DFT results

Calculations on MgScZr2 in Pmm2 with r2SCAN yield a density of states within about 0.2 eV of the Fermi level of 0.899 states/eV per atom, a mean Fermi velocity of 2.474 10⁵ m/s, a Drude plasma energy (mean over directions) of 2.650 eV and a resistivity times mean free path, ρλ (mean over directions) of 22.40 10⁻¹⁶ Ω m².